With r2SCAN, we obtain for Ag substituting for Pd in Sc5Pd4Si6 (space group Immm) (25% Ag) (remark: doubtful: the average over energy may be far from the value at the Fermi level itself, and can even change the other way) a density of states within about 0.4 eV of the Fermi energy of 0.327 states/eV per atom.
Calculations on Hg replacing Zn in Sr4Zn2AlSi5 (space group P-6m2, hexagonal) (substitution level 1/6) with LDA (remark: doubtful: the cells may differ in a second way, such as a distortion that only some of them made, so their differences needn't come from the stated change) yield a density of states within about 0.4 eV of the Fermi energy of 0.392 states/eV per atom.
Calculations on Pd12TeSeS2 (space group Imm2) with HSE06 yield a density of states within about 0.4 eV of the Fermi energy of 0.290 states/eV per atom.
Calculations on CaCuZnAl (space group R3m, rhombohedral) with LDA yield a density of states within about 0.4 eV of the Fermi energy of 0.419 states/eV per atom.
With BLYP, we obtain for Hg substituting for Al (next to 3 Al and 8 Cu) in η2-AlCu (space group C2/m) (20% Hg) a density of states within about 0.4 eV of the Fermi energy of 0.241 states/eV per atom.
With rev-vdW-DF2, we obtain for SrHf3As4 (space group P63/mmc, hexagonal) a density of states within about 0.4 eV of the Fermi energy of 0.350 states/eV per atom.
Calculations on ordered Mo0.25W0.75SiGe (space group Immm, orthorhombic) with optPBE-vdW yield a density of states within about 0.4 eV of the Fermi energy of 0.193 states/eV per atom.
With HSE06, we obtain for La replacing Ca in BaCaCuBiO5 (space group P4mm, tetragonal) (substitution level 1/4) (remark: doubtful: the cells may be in different spin or electronic states, so their differences needn't come from the stated change) a density of states within about 0.4 eV of the Fermi energy of 0.049 states/eV per atom and a spin polarization P close to the Fermi level of 63.10 %.
Calculations on Y replacing Sr in BaSrTiNbO6 (space group F-43m, cubic) (substitution level 1/4) with PBEsol (remark: doubtful: the k-mesh, or the interpolation on it, may be too coarse) yield a density of states within about 0.4 eV of the Fermi energy of 0.239 states/eV per atom.
With rev-vdW-DF2, we obtain for a neutral O vacancy defect (5-fold site) in Mg6AlO8 (space group Fm-3m, cubic) (60-atom simulation cell) a density of states within about 0.4 eV of the Fermi energy of 0.493 states/eV per atom.
With PBEsol, we obtain for NbCrMo4 (space group P2/m) a density of states within about 0.4 eV of the Fermi energy of 0.621 states/eV per atom, a G_H of 113.4 GPa, an E_VRH of 296.5 GPa, a Poisson's ratio from the Hill-averaged bulk and shear moduli of 0.308, an aggregate compressional wave velocity V_P of 6.470 km s⁻¹ and a v_t (polycrystal) of 3.409 km s⁻¹.
With r2SCAN, we obtain for Pb replacing In in La3RhPt2In3 (space group P31m, trigonal) (substitution level 1/9) a density of states within about 0.4 eV of the Fermi energy of 0.642 states/eV per atom.